triclinic Cl10 Gd6 Ni1 [P-1, #2] by r2SCAN+rVV10 → electrons per atom (filled shells, Cl 3p) 5.4, band centre from the valence band top (filled shells, Cl 3p) -5.67 eV
monoclinic C14H12MnN2O6 [P2_1/c, #14] by r2SCAN+rVV10 → field gradient Vzz (N) -10.8 ×10²¹ V/m², field gradient's asymmetry (N) 0.36, quadrupole coupling size (N) 5.35 MHz, highest NQR line (N) 4.50 MHz, field gradient Vzz (Mn) 2.22 ×10²¹ V/m², field gradient's asymmetry (Mn) 0.04
cubic Ir1 Mg1 Y4 [F-43m, #216] by r²SCAN → nearest neighbours (Y–Ir) 2.82 Å, nearest neighbours (Mg–Mg) 3.07 Å, nearest neighbours (Y–Mg) 3.35 Å
trigonal Bi1 I1 Ni1 O6 [P-31c, #163] by r²SCAN → sizes of spin moments (with spin-orbit coupling, Ni) 1.63 μB
monoclinic Mn1 O6 Pa1 Pt1 [C2/c, #15] by r²SCAN → electrons per atom (filled shells, Mn 3d) 4.9, band centre from the valence band top (filled shells, Mn 3d) -3.19 eV, electrons per atom (filled shells, Pt 5d) 7.6, band centre from the valence band top (filled shells, Pt 5d) -4.68 eV, electrons per atom (filled shells, Pa 6d) 1.5, band centre from the valence band top (filled shells, Pa 6d) -4.81 eV
hexagonal Sn2 Sr1 [P6_3mc, #186] by r²SCAN → volume 33.9 Å³ per atom
cubic Nb1 Pd1 Ta1 Ti1 [F-43m, #216] by r²SCAN → interband ε2 (3 eV) 19, interband ε2 (5 eV) 11
monoclinic Ce1 K3 Pr2 Se6 [C2/m, #12] by r2SCAN+rVV10 → electrons per atom (filled shells, Se 4p) 4.9, band centre from the valence band top (filled shells, Se 4p) -2.67 eV
monoclinic Cd3 F8 K2 [C2/m, #12] by r²SCAN → distance to the next valence band 0.09 eV
C13H19N3S2 [P-1] by r2SCAN+rVV10 → hole mass (at 5° from [10−1]) 1.4 m_e, hole mass (at 14° from [1−10]) 8.0 m_e, hole mass (at 21° from [110]) 22 m_e
orthorhombic Cu1 Pt5 Y6 [Immm, #71] by r²SCAN → plasma frequency 5.21 eV, rms Fermi velocity 6.21 ×10⁵ m/s, resistivity times mean free path 11.8 ×10⁻¹⁶ Ω m², lowest plasma frequency 4.75 eV, highest plasma frequency 5.50 eV, resistivity times mean free path along best axis 10.7 ×10⁻¹⁶ Ω m²
orthorhombic Ga1 In5 Sn1 [Imma, #74] by r²SCAN → formation energy 0.08 eV per atom